Calculated properties

WTiO₅ (Pmc2₁, No. 26) by LAK -> calculated lowest direct bandgap 2.776 eV
NbTaCN (Pmm2, No. 25) by r²SCAN+rVV10 -> calculated energy gap 0.00 eV